Compound  Space group  Case  Functional  Remark  Voronoi atomic spin population ρ [electrons]
o-hafnium(IV) oxide  Pca2₁  pair made of yttrium replacing hafnium and yttrium replacing hafnium, charge -1, spin 1/2, about C1 symmetry, nucleus: Y with 8 O at 2.15 to 3.02 Å, part of the defect, 2.38 Å from the atom with the most spin  r2SCAN on HSE06 geometries  this charge is never the stable one; the electron may be partly the host's own  -0.003